Calculated properties

According to optB88-vdW, a slab model of the (101) surface of Pt2Hf (about 13 Å thick ({301} on the underlying tetragonal axes), with Cu for the outermost Pt) has an electron work function of 4.55 eV. At the HSE level, WTaCN(11-20) (P-6m2) (5.8 Å film) shows a calculated band gap of 0.00 eV. At the r²SCAN level, the (001) surface of AgFeO2 (C2/c) (7.4 Å film) shows a magnetic moment of 1.12 μ_B/atom. According to HSE, a Fe-for-Mo substitution (FeMo) in MoTa2 (C2/m) (1 in 12) has an average DOS within approximately ±0.4 eV of the Fermi level of 0.615 states/eV per atom. At the r²SCAN level, AlRu3Ta2(101) (P4/mmm) (5.9 Å film) shows an electron work function of 3.86 eV. According to M05, Bi3SbS2Te4 (Pm) has a calculated largest energy gap near the Fermi level of 1.667 eV and a calculated E_LUMO − E_HOMO of 1.667 eV. At the r²SCAN+rVV10 level, YNiCuSi2 (I-4m2) shows a calculated band gap of 0.00 eV. At the PET-OMat-S (machine-learned potential) level, Al2MnCr (P4mm) shows a volume of 12.7 Å^3/atom. According to r²SCAN, Te substituting for Se in Zr5Pb3Se (P63/mcm) (1 in 4) has a lattice parameter a of 8.739 angstrom, a lattice constant c of 6.156 angstrom, a mean dopant-site bond length (CN = 8) of 2.924 angstrom and a relative variation of the volume per atom of 1.173 %. At the HSE level, a Pb-for-In substitution (PbIn) (next to 4 P) in In4P3As (I212121) (12.5% Pb) shows a calculated largest energy gap near the Fermi level of 0.294 eV and a calculated E_LUMO − E_HOMO of 0.000 eV. According to r²SCAN, a C-for-O substitution (CO) (4-fold site) in high-pressure clinoenstatite (MgSiO3) (1 in 24) has a ΔE_sub of 9.10 eV. According to HSE, a neutral Mg vacancy in MgY3C (Pm-3m) (40-atom cell) has an average DOS within approximately ±0.4 eV of the Fermi level of 0.648 states/eV per atom.